{"compound": "Ga4Bi3Sb", "space_group": "P-43m, cubic", "method": "MS2", "remark": "doubtful: it includes the strain energy of another functional's geometry", "energy of mixing from GaSb and GaBi in the F-43m structure [meV/atom]": 3.126}
{"compound": "Ga2BiSb", "space_group": "P-4m2, tetragonal", "method": "WC", "remark": "doubtful: it includes the strain energy of another functional's geometry", "energy of mixing from GaSb and GaBi in the F-43m structure [meV/atom]": 7.097}